Relaxed structures from a DFT study of Rh on Ta's site at the 1/2⟨111⟩ 71° mixed dislocation in Ta (Im-3m)

They can include metastable forms and reference structures, such as a clean host or a free molecule. Learned potentials proposed many of the starting structures, and made any amorphous part.

The defect in the dipole's cell (RhTa413), relaxed in PBEsol with the first 225 atoms held:
414
Lattice="30.8487 0 -0.4737 1.2608 27.9065 0.4453 0 0 8.5265" pbc="T T T"
Ta 18.21 3.347 -0.18
Ta 26.488 3.178 -0.105
Ta 22.396 5.496 -0.124
Ta 30.56 5.538 -0.113
Ta 26.447 7.771 -0.126
Ta 18.468 7.927 -0.065
Ta 30.692 1.021 -0.037
Ta 14.782 10.532 0.032
Ta 7.152 10.682 0.148
Ta 10.999 13.112 0.087
Ta 7.092 15.407 0.147
Ta 3.541 8.005 0.234
Ta 10.897 8.396 0.165
Ta 4.018 3.467 0.433
Ta 8.194 5.916 0.442
Ta 8.321 1.388 0.553
Ta 16.731 1.161 0.71
Ta 12.544 3.618 0.685
Ta 20.988 3.244 0.791
Ta 25.112 5.465 0.83
Ta 16.938 5.655 0.817
Ta 29.119 7.811 0.797
Ta 29.246 3.231 0.864
Ta 21.11 7.844 0.857
Ta 17.312 10.373 0.935
Ta 13.34 8.198 1.018
Ta 13.573 13.009 0.996
Ta 13.613 17.757 0.997
Ta 9.647 20.142 1.04
Ta 5.534 22.376 1.026
Ta 13.698 22.417 1.038
Ta 9.606 24.735 1.019
Ta 5.402 26.893 0.951
Ta 6.077 8.172 1.098
Ta 9.707 10.812 1.052
Ta 5.829 12.969 1.112
Ta 9.69 15.467 1.05
Ta 5.74 17.719 1.105
Ta 13.751 26.983 1.077
Ta 2.086 10.318 1.183
Ta 2.459 5.63 1.303
Ta 2.677 1.157 1.415
Ta 6.875 3.611 1.431
Ta 11.108 1.388 1.567
Ta 15.388 3.482 1.689
Ta 11.217 5.923 1.664
Ta 23.741 3.183 1.763
Ta 27.831 5.48 1.782
Ta 19.676 5.563 1.765
Ta 23.771 7.785 1.788
Ta 15.867 8.04 1.885
Ta 8.526 8.387 1.937
Ta 8.203 26.988 1.936
Ta 12.26 10.707 1.957
Ta 8.401 13.1 2.016
Ta 12.291 15.434 1.957
Ta 8.356 17.796 2.011
Ta 12.322 20.127 1.968
Ta 8.263 22.433 1.974
Ta 12.353 24.729 1.994
Ta 4.626 10.489 2.079
Ta 16.543 26.885 2.065
Ta 0.925 7.888 2.187
Ta 1.184 3.33 2.306
Ta 5.258 5.752 2.266
Ta 5.515 1.293 2.397
Ta 9.711 3.66 2.478
Ta 13.907 1.295 2.568
Ta 26.488 3.178 2.737
Ta 18.21 3.347 2.662
Ta 22.396 5.496 2.718
Ta 30.56 5.538 2.73
Ta 14.147 5.773 2.69
Ta 26.447 7.771 2.716
Ta 30.692 1.021 2.806
Ta 18.468 7.927 2.778
Ta 14.782 10.532 2.874
Ta 10.998 13.112 2.929
Ta 10.988 17.809 2.925
Ta 10.982 22.448 2.926
Ta 6.848 24.683 2.892
Ta 10.978 27.022 2.926
Ta 10.897 8.396 3.007
Ta 7.152 10.682 2.99
Ta 7.092 15.407 2.989
Ta 6.974 20.103 2.959
Ta 15.106 24.668 2.965
Ta 3.541 8.005 3.076
Ta 4.018 3.467 3.275
Ta 8.194 5.916 3.284
Ta 8.321 1.388 3.396
Ta 12.544 3.618 3.527
Ta 16.731 1.161 3.552
Ta 20.988 3.244 3.633
Ta 29.119 7.81 3.639
Ta 29.246 3.231 3.706
Ta 25.112 5.465 3.672
Ta 16.938 5.655 3.659
Ta 21.11 7.844 3.699
Ta 17.312 10.373 3.777
Ta 13.573 13.009 3.838
Ta 13.613 17.757 3.839
Ta 5.402 26.893 3.793
Ta 6.078 8.172 3.94
Ta 13.341 8.199 3.86
Ta 9.707 10.812 3.894
Ta 9.69 15.466 3.893
Ta 5.74 17.719 3.947
Ta 9.647 20.142 3.882
Ta 5.534 22.376 3.869
Ta 13.698 22.417 3.88
Ta 9.606 24.735 3.861
Ta 13.751 26.983 3.919
Ta 2.086 10.318 4.026
Ta 5.829 12.969 3.954
Ta 2.459 5.63 4.145
Ta 2.677 1.157 4.257
Ta 6.875 3.611 4.273
Ta 11.108 1.388 4.409
Ta 15.388 3.482 4.531
Ta 11.216 5.923 4.506
Ta 23.74 3.183 4.605
Ta 27.831 5.48 4.624
Ta 19.676 5.563 4.607
Ta 23.771 7.785 4.63
Ta 15.867 8.04 4.727
Ta 8.527 8.387 4.779
Ta 12.26 10.707 4.799
Ta 12.291 15.434 4.799
Ta 12.322 20.127 4.81
Ta 8.263 22.433 4.816
Ta 12.353 24.729 4.836
Ta 8.203 26.988 4.778
Ta 4.626 10.489 4.921
Ta 8.401 13.1 4.858
Ta 8.356 17.796 4.853
Ta 16.543 26.885 4.907
Ta 0.925 7.888 5.029
Ta 1.184 3.33 5.148
Ta 5.258 5.752 5.108
Ta 5.515 1.293 5.239
Ta 9.711 3.66 5.32
Ta 13.907 1.295 5.41
Ta 18.21 3.347 5.504
Ta 14.147 5.773 5.532
Ta 30.692 1.021 5.648
Ta 26.488 3.178 5.58
Ta 22.396 5.496 5.561
Ta 30.56 5.538 5.572
Ta 26.447 7.771 5.558
Ta 18.468 7.927 5.62
Ta 14.782 10.532 5.716
Ta 6.848 24.683 5.734
Ta 10.897 8.396 5.849
Ta 7.152 10.682 5.833
Ta 10.999 13.113 5.771
Ta 7.092 15.407 5.831
Ta 10.988 17.809 5.767
Ta 6.974 20.103 5.801
Ta 10.982 22.448 5.768
Ta 15.106 24.668 5.807
Ta 10.978 27.022 5.768
Ta 3.541 8.005 5.918
Ta 4.018 3.467 6.117
Ta 8.194 5.916 6.127
Ta 8.321 1.388 6.238
Ta 16.731 1.161 6.394
Ta 12.544 3.618 6.369
Ta 20.988 3.244 6.476
Ta 29.246 3.231 6.548
Ta 25.112 5.465 6.514
Ta 16.938 5.655 6.501
Ta 21.11 7.843 6.541
Ta 29.119 7.811 6.482
Ta 17.312 10.373 6.619
Ta 5.402 26.893 6.635
Ta 13.341 8.198 6.702
Ta 9.707 10.812 6.736
Ta 13.573 13.009 6.68
Ta 9.69 15.467 6.735
Ta 13.613 17.757 6.681
Ta 9.647 20.142 6.724
Ta 5.534 22.376 6.711
Ta 13.698 22.417 6.722
Ta 9.606 24.735 6.703
Ta 6.077 8.172 6.782
Ta 5.829 12.969 6.796
Ta 5.74 17.719 6.789
Ta 13.751 26.983 6.761
Ta 2.086 10.318 6.868
Ta 2.459 5.63 6.987
Ta 2.677 1.157 7.099
Ta 6.875 3.611 7.115
Ta 11.108 1.388 7.251
Ta 11.217 5.923 7.347
Ta 23.741 3.183 7.447
Ta 15.388 3.482 7.373
Ta 19.676 5.563 7.45
Ta 27.831 5.48 7.467
Ta 23.771 7.785 7.473
Ta 15.867 8.04 7.57
Ta 8.527 8.387 7.621
Ta 12.26 10.707 7.641
Ta 12.291 15.434 7.642
Ta 8.203 26.988 7.62
Ta 8.401 13.1 7.7
Ta 8.356 17.796 7.695
Ta 12.322 20.127 7.653
Ta 8.263 22.433 7.659
Ta 12.353 24.729 7.678
Ta 16.543 26.885 7.75
Ta 4.626 10.49 7.763
Ta 0.925 7.888 7.871
Ta 1.184 3.33 7.99
Ta 5.258 5.752 7.95
Ta 5.515 1.293 8.081
Ta 9.712 3.66 8.162
Ta 13.907 1.295 8.252
Ta 14.147 5.772 8.374
Ta 10.988 17.809 8.61
Ta 6.974 20.103 8.643
Ta 10.982 22.448 8.611
Ta 6.848 24.683 8.577
Ta 15.106 24.668 8.65
Ta 10.978 27.022 8.611
Ta 22.345 0.921 -0.161
Ta 30.353 10.198 -0.191
Ta 30.259 14.96 -0.201
Ta 22.482 10.156 -0.082
Ta 26.405 12.453 -0.138
Ta 22.519 14.901 -0.074
Ta 18.661 12.716 -0.024
Ta 14.874 15.332 0.029
Ta 19.149 22.258 0.098
Ta 3.278 12.803 0.208
Ta 23.579 24.251 0.236
Ta 19.371 26.746 0.206
Ta 27.763 26.514 0.368
Ta 27.995 22.031 0.484
Ta 25.114 0.884 0.832
Ta 25.107 10.106 0.832
Ta 29.002 12.518 0.767
Ta 25.097 14.804 0.828
Ta 28.911 17.272 0.76
Rh 25.14 19.351 0.8
Ta 21.219 12.583 0.888
Ta 17.434 15.202 0.941
Ta 21.321 17.391 0.889
Ta 17.62 19.989 0.979
Ta 1.239 24.453 0.956
Ta 1.698 19.914 1.144
Ta 21.956 22.124 1.07
Ta 17.89 24.565 1.095
Ta 1.955 15.124 1.178
Ta 22.201 26.6 1.188
Ta 26.375 24.212 1.293
Ta 30.578 26.624 1.362
Ta 30.864 22.168 1.497
Ta 19.555 1.023 1.692
Ta 27.736 10.122 1.744
Ta 27.69 14.829 1.734
Ta 31.449 17.445 1.672
Ta 27.887 0.924 1.822
Ta 19.88 10.25 1.844
Ta 23.803 12.48 1.8
Ta 23.843 17.208 1.801
Ta 27.457 19.58 1.76
Ta 16.119 12.862 1.907
Ta 19.972 15.052 1.853
Ta 16.214 17.664 1.913
Ta 20.225 19.873 1.871
Ta 4.065 24.586 1.925
Ta 4.319 20.023 2.04
Ta 16.417 22.351 1.992
Ta 0.726 12.645 2.147
Ta 4.512 15.279 2.081
Ta 24.867 21.912 2.066
Ta 20.718 24.422 2.076
Ta 24.987 26.507 2.191
Ta 29.227 24.305 2.33
Ta 30.255 14.965 2.641
Ta 29.967 19.766 2.633
Ta 22.344 0.921 2.681
Ta 30.352 10.2 2.651
Ta 26.405 12.453 2.706
Ta 26.401 17.098 2.705
Ta 22.735 19.714 2.734
Ta 22.48 10.155 2.76
Ta 18.659 12.712 2.817
Ta 22.519 14.904 2.762
Ta 18.781 17.542 2.823
Ta 2.572 26.761 2.816
Ta 14.874 15.332 2.871
Ta 14.984 20.069 2.899
Ta 2.793 22.284 2.926
Ta 19.155 22.258 2.944
Ta 3.148 17.599 3.042
Ta 19.37 26.748 3.047
Ta 3.277 12.803 3.05
Ta 23.572 24.262 3.078
Ta 27.763 26.516 3.208
Ta 27.946 21.997 3.32
Ta 29.001 12.517 3.609
Ta 28.929 17.264 3.602
Ta 25.155 19.463 3.605
Ta 25.113 0.885 3.674
Ta 25.106 10.105 3.673
Ta 21.217 12.583 3.731
Ta 25.09 14.799 3.672
Ta 21.307 17.382 3.73
Ta 17.433 15.2 3.783
Ta 17.625 19.987 3.822
Ta 1.238 24.455 3.799
Ta 21.956 22.125 3.914
Ta 17.888 24.565 3.937
Ta 1.955 15.123 4.019
Ta 1.685 19.913 3.98
Ta 22.195 26.603 4.03
Ta 26.382 24.23 4.132
Ta 30.574 26.62 4.204
Ta 30.857 22.168 4.336
Ta 19.555 1.024 4.533
Ta 31.454 17.437 4.513
Ta 27.737 10.12 4.587
Ta 23.802 12.477 4.641
Ta 27.693 14.824 4.584
Ta 23.825 17.19 4.649
Ta 27.528 19.548 4.641
Ta 27.887 0.924 4.665
Ta 19.88 10.25 4.686
Ta 16.119 12.862 4.749
Ta 19.97 15.055 4.694
Ta 20.217 19.874 4.723
Ta 16.21 17.663 4.754
Ta 16.416 22.351 4.833
Ta 4.065 24.586 4.768
Ta 4.511 15.279 4.923
Ta 4.312 20.023 4.881
Ta 24.899 21.957 4.945
Ta 20.716 24.422 4.916
Ta 0.728 12.643 4.988
Ta 24.985 26.511 5.034
Ta 29.225 24.3 5.169
Ta 22.344 0.924 5.524
Ta 30.353 10.199 5.493
Ta 26.405 12.45 5.548
Ta 30.259 14.96 5.484
Ta 26.377 17.116 5.548
Ta 29.999 19.758 5.482
Ta 22.482 10.154 5.602
Ta 22.512 14.896 5.603
Ta 22.762 19.705 5.596
Ta 18.659 12.713 5.66
Ta 14.874 15.332 5.713
Ta 18.776 17.539 5.665
Ta 14.985 20.069 5.742
Ta 2.569 26.758 5.658
Ta 2.793 22.283 5.768
Ta 19.153 22.257 5.784
Ta 3.278 12.802 5.892
Ta 3.153 17.598 5.886
Ta 23.56 24.27 5.92
Ta 19.372 26.748 5.89
Ta 27.767 26.518 6.051
Ta 27.931 21.995 6.169
Ta 28.925 17.257 6.446
Ta 25.114 0.883 6.517
Ta 25.107 10.104 6.517
Ta 29.002 12.517 6.451
Ta 25.103 14.799 6.515
Ta 25.173 19.472 6.487
Ta 21.219 12.579 6.573
Ta 17.433 15.201 6.626
Ta 21.305 17.391 6.578
Ta 1.237 24.451 6.641
Ta 17.627 19.988 6.664
Ta 1.695 19.911 6.828
Ta 21.954 22.121 6.758
Ta 17.888 24.566 6.779
Ta 1.956 15.122 6.862
Ta 22.199 26.603 6.873
Ta 26.378 24.224 6.971
Ta 30.579 26.624 7.045
Ta 30.855 22.164 7.175
Ta 19.555 1.022 7.376
Ta 27.739 10.121 7.429
Ta 27.694 14.827 7.426
Ta 31.449 17.44 7.356
Ta 27.887 0.921 7.507
Ta 19.88 10.251 7.528
Ta 23.803 12.477 7.484
Ta 19.973 15.057 7.537
Ta 23.811 17.169 7.474
Ta 27.532 19.557 7.501
Ta 16.119 12.862 7.591
Ta 16.214 17.664 7.598
Ta 20.233 19.879 7.567
Ta 4.066 24.587 7.61
Ta 4.317 20.023 7.723
Ta 16.417 22.35 7.676
Ta 0.728 12.642 7.832
Ta 4.511 15.279 7.765
Ta 24.925 21.937 7.806
Ta 20.72 24.419 7.758
Ta 24.986 26.504 7.877
Ta 29.232 24.305 8.01
Ta 29.988 19.76 8.33
Ta 26.368 17.125 8.388
Ta 18.779 17.546 8.506
Ta 22.794 19.709 8.453
Ta 2.571 26.759 8.5
Ta 14.981 20.069 8.582
Ta 2.794 22.285 8.609
Ta 3.149 17.598 8.728

The defect in the dipole's cell (RhTa413), relaxed in PBEsol with the first 225 atoms held:
414
Lattice="30.8487 0 -0.4737 1.2608 27.9065 0.4453 0 0 8.5265" pbc="T T T"
Ta 30.353 10.195 -0.191
Ta 22.396 5.496 -0.124
Ta 30.56 5.538 -0.113
Ta 26.447 7.771 -0.126
Ta 18.468 7.927 -0.065
Ta 22.48 10.155 -0.084
Ta 14.782 10.532 0.032
Ta 14.874 15.332 0.028
Ta 7.152 10.682 0.148
Ta 10.999 13.112 0.087
Ta 7.092 15.407 0.147
Ta 3.541 8.005 0.234
Ta 10.897 8.396 0.165
Ta 3.28 12.8 0.208
Ta 4.018 3.467 0.433
Ta 8.194 5.916 0.442
Ta 8.321 1.388 0.553
Ta 12.544 3.618 0.685
Ta 25.112 5.465 0.83
Ta 16.938 5.655 0.817
Ta 29.119 7.811 0.797
Ta 25.105 10.104 0.831
Ta 21.11 7.844 0.857
Ta 17.312 10.373 0.935
Ta 13.34 8.198 1.018
Ta 13.573 13.009 0.996
Ta 13.613 17.757 0.997
Ta 9.647 20.142 1.04
Ta 5.534 22.376 1.026
Ta 9.606 24.735 1.019
Ta 5.402 26.893 0.951
Ta 6.077 8.172 1.098
Ta 9.707 10.812 1.052
Ta 5.829 12.969 1.112
Ta 9.69 15.467 1.05
Ta 5.74 17.719 1.105
Ta 13.751 26.983 1.077
Ta 2.086 10.318 1.183
Ta 2.459 5.63 1.303
Ta 2.677 1.157 1.415
Ta 6.875 3.611 1.431
Ta 11.108 1.388 1.567
Ta 15.388 3.482 1.689
Ta 11.217 5.923 1.664
Ta 27.736 10.117 1.745
Ta 27.831 5.48 1.782
Ta 19.676 5.563 1.765
Ta 23.771 7.785 1.788
Ta 19.88 10.25 1.843
Ta 15.867 8.04 1.885
Ta 8.526 8.387 1.937
Ta 16.119 12.861 1.906
Ta 8.203 26.988 1.936
Ta 12.26 10.707 1.957
Ta 8.401 13.1 2.016
Ta 12.291 15.434 1.957
Ta 8.356 17.796 2.011
Ta 12.322 20.127 1.968
Ta 8.263 22.433 1.974
Ta 12.353 24.729 1.994
Ta 4.626 10.489 2.079
Ta 0.728 12.636 2.148
Ta 4.515 15.278 2.082
Ta 0.925 7.888 2.187
Ta 1.184 3.33 2.306
Ta 5.258 5.752 2.266
Ta 5.515 1.293 2.397
Ta 9.711 3.66 2.478
Ta 13.907 1.295 2.568
Ta 22.396 5.496 2.718
Ta 30.56 5.538 2.73
Ta 14.147 5.773 2.69
Ta 26.447 7.771 2.716
Ta 30.353 10.195 2.651
Ta 18.468 7.927 2.778
Ta 22.48 10.155 2.758
Ta 14.782 10.532 2.874
Ta 10.998 13.112 2.929
Ta 14.874 15.332 2.871
Ta 10.988 17.809 2.925
Ta 10.982 22.448 2.926
Ta 6.848 24.683 2.892
Ta 10.978 27.022 2.926
Ta 10.897 8.396 3.007
Ta 7.152 10.682 2.99
Ta 7.092 15.407 2.989
Ta 6.974 20.103 2.959
Ta 3.541 8.005 3.076
Ta 3.28 12.8 3.051
Ta 4.018 3.467 3.275
Ta 8.194 5.916 3.284
Ta 8.321 1.388 3.396
Ta 12.544 3.618 3.527
Ta 29.119 7.81 3.639
Ta 25.112 5.465 3.672
Ta 16.938 5.655 3.659
Ta 21.11 7.844 3.699
Ta 25.105 10.104 3.673
Ta 17.312 10.373 3.777
Ta 13.573 13.009 3.838
Ta 13.613 17.757 3.839
Ta 5.402 26.893 3.793
Ta 6.078 8.172 3.94
Ta 13.341 8.199 3.86
Ta 9.707 10.812 3.894
Ta 9.69 15.466 3.893
Ta 5.74 17.719 3.947
Ta 9.647 20.142 3.882
Ta 5.534 22.376 3.869
Ta 9.606 24.735 3.861
Ta 13.751 26.983 3.919
Ta 2.086 10.318 4.026
Ta 5.829 12.969 3.954
Ta 2.459 5.63 4.145
Ta 2.677 1.157 4.257
Ta 6.875 3.611 4.273
Ta 11.108 1.388 4.409
Ta 15.388 3.482 4.531
Ta 11.216 5.923 4.506
Ta 27.831 5.48 4.624
Ta 19.676 5.563 4.607
Ta 23.771 7.785 4.63
Ta 27.736 10.117 4.587
Ta 15.867 8.04 4.727
Ta 19.88 10.25 4.685
Ta 16.119 12.861 4.748
Ta 8.527 8.387 4.779
Ta 12.26 10.707 4.799
Ta 12.291 15.434 4.799
Ta 12.322 20.127 4.81
Ta 8.263 22.433 4.816
Ta 12.353 24.729 4.836
Ta 8.203 26.988 4.778
Ta 4.626 10.489 4.921
Ta 8.401 13.1 4.858
Ta 4.515 15.278 4.924
Ta 8.356 17.796 4.853
Ta 0.925 7.888 5.029
Ta 0.728 12.636 4.99
Ta 1.184 3.33 5.148
Ta 5.258 5.752 5.108
Ta 5.515 1.293 5.239
Ta 9.711 3.66 5.32
Ta 13.907 1.295 5.41
Ta 14.147 5.773 5.532
Ta 30.353 10.195 5.493
Ta 22.396 5.496 5.561
Ta 30.56 5.538 5.572
Ta 26.447 7.771 5.558
Ta 18.468 7.927 5.62
Ta 22.48 10.155 5.601
Ta 14.782 10.532 5.716
Ta 14.874 15.332 5.713
Ta 6.848 24.683 5.734
Ta 10.897 8.396 5.849
Ta 7.152 10.682 5.833
Ta 10.999 13.113 5.771
Ta 7.092 15.407 5.831
Ta 10.988 17.809 5.767
Ta 6.974 20.103 5.801
Ta 10.982 22.448 5.768
Ta 10.978 27.022 5.768
Ta 3.541 8.005 5.918
Ta 3.28 12.8 5.893
Ta 4.018 3.467 6.117
Ta 8.194 5.916 6.127
Ta 8.321 1.388 6.238
Ta 12.544 3.618 6.369
Ta 25.112 5.465 6.514
Ta 16.938 5.655 6.501
Ta 21.11 7.843 6.541
Ta 29.119 7.811 6.482
Ta 25.105 10.104 6.515
Ta 17.312 10.373 6.619
Ta 5.402 26.893 6.635
Ta 13.341 8.198 6.702
Ta 9.707 10.812 6.736
Ta 13.573 13.009 6.68
Ta 9.69 15.467 6.735
Ta 13.613 17.757 6.681
Ta 9.647 20.142 6.724
Ta 5.534 22.376 6.711
Ta 9.606 24.735 6.703
Ta 6.077 8.172 6.782
Ta 5.829 12.969 6.796
Ta 5.74 17.719 6.789
Ta 13.751 26.983 6.761
Ta 2.086 10.318 6.868
Ta 2.459 5.63 6.987
Ta 2.677 1.157 7.099
Ta 6.875 3.611 7.115
Ta 11.108 1.388 7.251
Ta 11.217 5.923 7.347
Ta 15.388 3.482 7.373
Ta 19.676 5.563 7.45
Ta 27.736 10.117 7.43
Ta 27.831 5.48 7.467
Ta 23.771 7.785 7.473
Ta 19.88 10.25 7.527
Ta 15.867 8.04 7.57
Ta 8.527 8.387 7.621
Ta 12.26 10.707 7.641
Ta 16.119 12.861 7.591
Ta 12.291 15.434 7.642
Ta 8.203 26.988 7.62
Ta 8.401 13.1 7.7
Ta 8.356 17.796 7.695
Ta 12.322 20.127 7.653
Ta 8.263 22.433 7.659
Ta 12.353 24.729 7.678
Ta 4.626 10.49 7.763
Ta 0.728 12.636 7.832
Ta 4.515 15.278 7.767
Ta 0.925 7.888 7.871
Ta 1.184 3.33 7.99
Ta 5.258 5.752 7.95
Ta 5.515 1.293 8.081
Ta 9.712 3.66 8.162
Ta 13.907 1.295 8.252
Ta 14.147 5.772 8.374
Ta 10.988 17.809 8.61
Ta 6.974 20.103 8.643
Ta 10.982 22.448 8.611
Ta 6.848 24.683 8.577
Ta 10.978 27.022 8.611
Ta 22.341 0.928 -0.163
Ta 18.209 3.346 -0.18
Ta 30.258 14.942 -0.196
Ta 26.487 3.174 -0.105
Ta 26.4 12.455 -0.134
Ta 22.528 14.916 -0.086
Ta 30.689 1.017 -0.036
Ta 18.662 12.711 -0.027
Ta 19.163 22.25 0.094
Ta 23.549 24.282 0.221
Ta 19.364 26.746 0.199
Ta 27.766 26.511 0.357
Ta 27.882 21.987 0.463
Ta 16.731 1.159 0.709
Ta 25.114 0.884 0.83
Ta 20.987 3.244 0.79
Ta 28.997 12.507 0.77
Ta 25.095 14.821 0.831
Ta 28.938 17.225 0.767
Ta 25.2 19.603 0.767
Ta 29.245 3.228 0.864
Ta 21.222 12.583 0.885
Ta 17.435 15.198 0.938
Ta 21.314 17.377 0.882
Ta 17.629 19.984 0.974
Ta 13.699 22.416 1.038
Ta 1.221 24.442 0.957
Ta 21.947 22.137 1.08
Ta 17.891 24.56 1.091
Ta 1.962 15.113 1.18
Ta 1.702 19.906 1.151
Ta 22.187 26.61 1.182
Ta 26.4 24.265 1.295
Ta 30.572 26.613 1.363
Ta 30.827 22.156 1.49
Ta 19.553 1.026 1.691
Ta 27.685 14.821 1.745
Ta 31.467 17.422 1.679
Ta 27.892 0.923 1.825
Ta 23.741 3.181 1.763
Ta 23.804 12.486 1.798
Ta 19.98 15.051 1.849
Ta 23.844 17.238 1.788
Ta 27.565 19.52 1.811
Ta 16.215 17.661 1.911
Ta 20.236 19.872 1.865
Ta 4.058 24.582 1.925
Ta 4.318 20.026 2.045
Ta 16.42 22.348 1.99
Ta 24.877 22.045 2.116
Ta 20.707 24.432 2.063
Ta 16.544 26.882 2.064
Ta 24.981 26.522 2.184
Ta 29.211 24.294 2.33
Ta 30.259 14.942 2.646
Ta 22.346 0.932 2.679
Ta 26.489 3.178 2.738
Ta 18.21 3.347 2.661
Ta 26.401 12.453 2.708
Ta 26.384 17.126 2.724
Ta 22.774 19.72 2.716
Ta 30.015 19.737 2.663
Ta 30.691 1.018 2.808
Ta 18.662 12.714 2.815
Ta 22.528 14.91 2.754
Ta 18.783 17.536 2.814
Ta 2.564 26.754 2.816
Ta 14.984 20.068 2.898
Ta 2.781 22.283 2.927
Ta 19.163 22.253 2.943
Ta 3.158 17.594 3.047
Ta 15.108 24.666 2.965
Ta 19.358 26.752 3.041
Ta 23.543 24.295 3.068
Ta 27.776 26.529 3.21
Ta 27.841 21.994 3.302
Ta 16.729 1.161 3.55
Ta 20.988 3.245 3.634
Ta 28.997 12.508 3.612
Ta 28.938 17.225 3.611
Ta 25.206 19.581 3.625
Ta 25.116 0.888 3.674
Ta 29.246 3.228 3.709
Ta 21.222 12.579 3.726
Ta 25.096 14.819 3.676
Ta 21.318 17.377 3.721
Ta 17.434 15.198 3.78
Ta 17.628 19.981 3.815
Ta 1.22 24.44 3.796
Ta 21.966 22.126 3.913
Ta 13.699 22.416 3.88
Ta 17.891 24.56 3.936
Ta 1.962 15.114 4.022
Ta 1.701 19.907 3.996
Ta 22.179 26.627 4.024
Ta 26.368 24.24 4.128
Ta 30.573 26.613 4.208
Ta 30.82 22.156 4.326
Ta 19.549 1.027 4.531
Ta 31.465 17.422 4.522
Ta 23.742 3.181 4.606
Ta 23.804 12.486 4.641
Ta 27.685 14.822 4.589
Ta 23.845 17.218 4.631
Ta 27.887 0.919 4.663
Ta 19.978 15.045 4.688
Ta 27.567 19.521 4.67
Ta 20.221 19.869 4.706
Ta 16.215 17.661 4.754
Ta 16.421 22.347 4.832
Ta 4.058 24.582 4.767
Ta 4.318 20.026 4.885
Ta 20.706 24.423 4.905
Ta 16.545 26.882 4.907
Ta 24.818 22.052 4.972
Ta 24.991 26.516 5.037
Ta 29.203 24.292 5.174
Ta 22.347 0.923 5.521
Ta 18.211 3.346 5.505
Ta 30.259 14.94 5.488
Ta 22.734 19.663 5.549
Ta 30.015 19.741 5.507
Ta 30.688 1.017 5.649
Ta 26.489 3.177 5.581
Ta 26.4 12.453 5.551
Ta 22.526 14.911 5.599
Ta 26.373 17.146 5.569
Ta 18.663 12.713 5.657
Ta 18.782 17.533 5.656
Ta 14.984 20.067 5.74
Ta 2.563 26.753 5.659
Ta 2.782 22.283 5.769
Ta 19.166 22.251 5.782
Ta 15.107 24.665 5.807
Ta 3.157 17.594 5.889
Ta 23.519 24.328 5.9
Ta 19.364 26.747 5.885
Ta 27.912 21.984 6.148
Ta 27.764 26.511 6.051
Ta 16.731 1.159 6.394
Ta 28.937 17.222 6.449
Ta 25.117 0.886 6.515
Ta 20.989 3.241 6.476
Ta 29.246 3.229 6.55
Ta 28.997 12.508 6.454
Ta 25.094 14.821 6.517
Ta 25.166 19.655 6.499
Ta 21.223 12.581 6.568
Ta 17.434 15.198 6.622
Ta 21.312 17.367 6.573
Ta 1.219 24.439 6.64
Ta 17.626 19.982 6.659
Ta 21.999 22.111 6.746
Ta 13.699 22.415 6.722
Ta 1.706 19.906 6.839
Ta 17.89 24.559 6.775
Ta 1.962 15.114 6.865
Ta 22.185 26.608 6.877
Ta 26.339 24.193 6.979
Ta 30.572 26.611 7.048
Ta 30.825 22.153 7.175
Ta 19.55 1.024 7.374
Ta 23.741 3.179 7.447
Ta 27.683 14.824 7.43
Ta 31.466 17.424 7.365
Ta 27.888 0.916 7.506
Ta 23.804 12.486 7.483
Ta 19.979 15.047 7.532
Ta 23.843 17.245 7.478
Ta 27.573 19.495 7.485
Ta 20.228 19.869 7.548
Ta 16.214 17.66 7.595
Ta 4.056 24.582 7.609
Ta 4.319 20.025 7.728
Ta 16.422 22.347 7.675
Ta 20.717 24.41 7.745
Ta 16.544 26.882 7.748
Rh 24.866 22.135 7.844
Ta 24.984 26.505 7.874
Ta 29.204 24.286 8.016
Ta 26.378 17.138 8.406
Ta 22.744 19.712 8.41
Ta 30.008 19.742 8.351
Ta 18.781 17.537 8.499
Ta 2.565 26.755 8.501
Ta 14.987 20.068 8.583
Ta 2.782 22.282 8.611
Ta 15.11 24.666 8.649
Ta 3.157 17.594 8.731
